Computed values

Task: estimate the WC result for hexagonal AlOSc3 (space group P63/mmc).
Answer: electronic DOS in a window of about ±0.2 eV centered on the Fermi energy 1.073 states/eV per atom

Q: What does r2SCAN give for orthorhombic Si3Ti2V (space group Amm2) (at 8 GPa)?
A: The electronic DOS in a window of about ±0.2 eV centered on the Fermi energy is 0.527 states/eV per atom.

Task: estimate the rVV10+SOC result for trigonal NbS3TeV (space group P3m1).
Answer: electronic DOS in a window of about ±0.2 eV centered on the Fermi energy 0.607 states/eV per atom, maximum atom-resolved spin moment 0.760 μ_B and magnitude of the largest atomic orbital magnetic moment 0.009 μ_B

Task: estimate the PBEsol result for hexagonal AsC2InV4 (space group P-6m2).
Answer: electronic DOS in a window of about ±0.2 eV centered on the Fermi energy 0.624 states/eV per atom, G_Hill 119.1 GPa, aggregate Young's modulus Y (VRH) 295.3 GPa, C11 330.7 GPa, C12 99.70 GPa and C13 130.8 GPa

Task: estimate the PBEsol+SOC result for trigonal AsO6PSn (space group P312) (in the SnVAsO6 lattice).
Answer: electronic DOS in a window of about ±0.2 eV centered on the Fermi energy 0.051 states/eV per atom

Q: What does PBEsol give for tetragonal HfNb2Pt (space group P42/mmc) (in the TiNb2Pt lattice)?
A: The electronic DOS in a window of about ±0.2 eV centered on the Fermi energy is 0.664 states/eV per atom.

Q: What does r2SCAN+SOC give for rhombohedral AuBaZn2 (space group R-3m)?
A: The electronic DOS in a window of about ±0.2 eV centered on the Fermi energy is 0.624 states/eV per atom and the average band velocity magnitude at E_F is 5.271 10⁵ m/s.

Q: What does r2SCAN+rVV10 give for monoclinic sodium ozonide (space group P21) (-0.5% [001] uniaxial strain)?
A: The electronic DOS in a window of about ±0.2 eV centered on the Fermi energy is 1.122 states/eV per atom, the elastic strain energy is 0.051 meV atom⁻¹ and the axial stress under uniaxial loading (tensile positive) is -0.141 GPa.